Within PET-MAD-S 1.6 (machine-learned potential), rhombohedral ordered CaMg0.5Zn1.5 (R-3m, no. 166) (remark: without LO-TO splitting) is found to have a highest Γ-point phonon frequency of 261 1/cm. PtS (P42/mmc) was studied in r2SCAN meta-GGA (remark: without LO-TO splitting), where its highest Γ-point phonon frequency equals 473 1/cm. Within HSE06+D3, MgZnAsI (R-3m) (remark: without LO-TO splitting) is found to have a highest Γ-point phonon frequency of 293 1/cm. tetragonal ordered W0.625Mo0.375 (P-4m2, no. 115) was studied in EAM (force field) (remark: without LO-TO splitting), where its highest Γ-point phonon frequency equals 315 1/cm. tetragonal MnCo2Al3 (P4/mmm, no. 123) was studied in r2SCAN meta-GGA (remark: doubtful; without LO-TO splitting), where its highest Γ-point phonon frequency equals 417 1/cm. CaCl2-type platinum dioxide (-4.5% uniaxial strain along [001]) was studied in r2SCAN meta-GGA (remark: without LO-TO splitting), where its highest Γ-point phonon frequency equals 709 1/cm. As measured, unstrained PtO2 (α, P-3m1) has a highest zone-centre phonon of 560 cm⁻¹ (Eg, highest of Raman-active modes only, Raman scattering). Within DFT (PBEsol), orthorhombic Sr2HfS4 (Pbam, no. 55) (remark: without LO-TO splitting) is found to have a highest Γ-point phonon frequency of 330 1/cm. Within PET-OMAD-S (machine-learned potential), tetragonal Li2ZnSiS4 (I-42m, no. 121) (remark: without LO-TO splitting) is found to have a highest Γ-point phonon frequency of 524 1/cm. orthorhombic GePb3C3Sn (Pmm2, no. 25) was studied in r²SCAN+rVV10 (remark: without LO-TO splitting), where its highest Γ-point phonon frequency equals 519 1/cm. ScGaAlN3 (I4mm) (at 5 GPa) was studied in r2SCAN meta-GGA (remark: without LO-TO splitting), where its highest Γ-point phonon frequency equals 758 1/cm. hexagonal RbSrCO3F (P-6m2, no. 187) (+2% biaxial strain in the (10-10) plane, other dimensions held) was studied in r²SCAN+D3(BJ)-ATM (remark: without LO-TO splitting), where its highest Γ-point phonon frequency equals 1444 1/cm. Within HSE06 hybrid DFT, tetragonal PdNi2In (P4/mmm, no. 123) (remark: doubtful: it relaxed to a cell whose proportions differ from the given one's by over 8%; without LO-TO splitting) is found to have a highest Γ-point phonon frequency of 213 1/cm.